DFT results

gas-phase dissociation Rh(allyl)(CO)2 → Rh(allyl)(CO) + CO by r²SCAN-D4//ωB97X-D3(BJ) (remark: not checked against measurements) -> ΔE_diss(0 K) 2.17 eV
gas-phase dissociation Ti(C5Me5) → Ti + C5Me5 by B2GP-PLYP-D3(BJ)//ωB97X-D3(BJ) (remark: not checked against measurements; a ground state's spin is unsure) -> ΔE_diss(0 K) 3.32 eV
gas-phase dissociation Mo(MeCp)(CO)2 → Mo(CO)2 + MeCp by ωB97M-V//ωB97X-D3(BJ) (remark: not checked against measurements; a ground state's spin is unsure) -> ΔE_diss(0 K) 4.45 eV
gas-phase dissociation Si(NMe2)3 → Si(NMe2)2 + NMe2 by r²SCAN-D4//ωB97X-D3(BJ) (remark: not checked against measurements) -> ΔE_diss(0 K) 2.03 eV
gas-phase dissociation Si(tBu)F3 → Si(tBu)F2 + F by ωB97M-V//ωB97X-D3(BJ) (remark: not checked against measurements) -> ΔE_diss(0 K) 7.02 eV
cleavage of the CF2Br–Cl bond in gas-phase CF2ClBr by CCSD(T)//ωB97X-D3(BJ) (remark: not checked against measurements) -> ΔE_diss(0 K) 3.41 eV
cleavage of the SbCl–Cl bond in gas-phase SbCl2 by B2GP-PLYP-D3(BJ)//ωB97X-D3(BJ) (remark: not checked against measurements) -> ΔE_diss(0 K) 3.17 eV
gas-phase dissociation AlCl2(NHMe) → AlCl(NHMe) + Cl by PBE0-D3(BJ)//ωB97X-D3(BJ) (remark: not checked against measurements) -> ΔE_diss(0 K) 4.96 eV
gas-phase dissociation Nb(OEt)4 → Nb(OEt)3 + OEt by ωB97M-V//ωB97X-D3(BJ) (remark: not checked against measurements; a structure keeps a stray imaginary mode) -> ΔE_diss(0 K) 3.74 eV
Fe(C4H6)(CO) → Fe(C4H6) + CO (gas phase), ligand: butadiene by ωB97M-V//ωB97X-D3(BJ) (remark: not checked against measurements; spin-contaminated) -> ΔE_diss(0 K) 1.49 eV
cleavage of the CClBr2–H bond in gas-phase CHClBr2 by r²SCAN-D4//ωB97X-D3(BJ) (remark: not checked against measurements) -> ΔE_diss(0 K) 3.71 eV
gas-phase dissociation Nb(NEt2)3 → Nb(NEt2)2 + NEt2 by B2GP-PLYP-D3(BJ)//ωB97X-D3(BJ) (remark: not checked against measurements) -> ΔE_diss(0 K) 3.36 eV
gas-phase dissociation TaCl4(NHtBu) → TaCl3(NHtBu) + Cl by r²SCAN-D4//ωB97X-D3(BJ) (remark: not checked against measurements) -> ΔE_diss(0 K) 3.87 eV
the gas-phase dissociation ZrCl3(SMe) → ZrCl3 + SMe by r²SCAN-D4//ωB97X-D3(BJ) (remark: not checked against measurements) -> ΔE_diss(0 K) 3.54 eV
gas-phase dissociation InMe3(SMe2) → InMe2(SMe2) + CH3 by PBE0-D3(BJ)//ωB97X-D3(BJ) (remark: not checked against measurements) -> ΔE_diss(0 K) 2.70 eV
the gas-phase dissociation SbO → Sb + O by CCSD(T)//ωB97X-D3(BJ) (remark: not checked against measurements) -> ΔE_diss(0 K) 4.15 eV
the gas-phase dissociation AlMe3(NHMe2) → AlMe3 + HNMe2 by ωB97M-V//ωB97X-D3(BJ) (remark: not checked against measurements) -> ΔE_diss(0 K) 1.17 eV
Ru(CO)3(NH3) → Ru(CO)2(NH3) + CO (gas phase) by ωB97M-V//ωB97X-D3(BJ) (remark: not checked against measurements) -> ΔE_diss(0 K) 1.55 eV
the gas-phase dissociation RhMe(CO)4 → RhMe(CO)3 + CO by ωB97M-V//ωB97X-D3(BJ) (remark: not checked against measurements) -> ΔE_diss(0 K) 0.45 eV
the gas-phase dissociation AlBr3(PMe3) → AlBr3 + PMe3 by ωB97M-V//ωB97X-D3(BJ) (remark: not checked against measurements) -> ΔE_diss(0 K) 1.57 eV
gas-phase dissociation NsBu2 → CH3CH2CHNCH(CH3)CH2CH3 + CH3, parent molecule: di-sec-butylaminyl radical by CCSD(T)//ωB97X-D3(BJ) (remark: not checked against measurements) -> ΔE_diss(0 K) 0.77 eV
the gas-phase dissociation POF2 → PF2 + O by PBE0-D3(BJ)//ωB97X-D3(BJ) (remark: not checked against measurements) -> ΔE_diss(0 K) 5.06 eV
cleavage of the Te(NH2)–Br bond in gas-phase TeBr(NH2) by PBE0-D3(BJ)//ωB97X-D3(BJ) (remark: not checked against measurements) -> ΔE_diss(0 K) 2.33 eV
cleavage of the VO–Br bond in gas-phase VOBr by B2GP-PLYP-D3(BJ)//ωB97X-D3(BJ) (remark: not checked against measurements) -> ΔE_diss(0 K) 3.85 eV
the gas-phase dissociation SiHF2Br → SiHFBr + F by r²SCAN-D4//ωB97X-D3(BJ) (remark: not checked against measurements) -> ΔE_diss(0 K) 6.59 eV
cleavage of the ZrF2(OH)–F bond in gas-phase ZrF3(OH) by ωB97M-V//ωB97X-D3(BJ) (remark: not checked against measurements) -> ΔE_diss(0 K) 6.71 eV
gas-phase dissociation SiCl2(NCMe) → SiCl2 + MeCN, NCMe: acetonitrile by B2GP-PLYP-D3(BJ)//ωB97X-D3(BJ) (remark: not checked against measurements) -> ΔE_diss(0 K) 0.45 eV
gas-phase dissociation BCl2(OEt) → BCl(OEt) + Cl by r²SCAN-D4//ωB97X-D3(BJ) (remark: not checked against measurements) -> ΔE_diss(0 K) 5.02 eV
CHF2 + CHF2 dissociation channel of the isolated CHF2CHF2 molecule, parent molecule: 1,1,2,2-tetrafluoroethane by CCSD(T)//ωB97X-D3(BJ) (remark: not checked against measurements) -> ΔE_diss(0 K) 4.03 eV
gas-phase dissociation MoCl4(PMe3)2 → MoCl4(PMe3) + PMe3 by PBE0-D3(BJ)//ωB97X-D3(BJ) (remark: not checked against measurements) -> ΔE_diss(0 K) 1.41 eV
the gas-phase dissociation Si(CF3)F2 → Si(CF3)F + F by CCSD(T)//ωB97X-D3(BJ) (remark: not checked against measurements) -> ΔE_diss(0 K) 4.99 eV
Ru(C6H6)2 → Ru(C6H6) + C6H6 (gas phase) by r²SCAN-D4//ωB97X-D3(BJ) (remark: not checked against measurements) -> ΔE_diss(0 K) 2.04 eV